rev-vdW-DF2 run on Zn(dmap) adsorbed on Cu(111), dmap: 1-dimethylamino-2-propoxide finished: shortest Zn-Cu distance (adsorbate Zn, surface Cu) = 2.43 angstrom, shortest O-Cu distance (adsorbate O, surface Cu) = 2.06 angstrom, longest C-C bond length in the adsorbate = 1.53 angstrom, Zn–O bond length in the adsorbate = 2.01 angstrom, C–O bond length in the adsorbate = 1.42 angstrom, Zn–N bond length in the adsorbate = 2.14 angstrom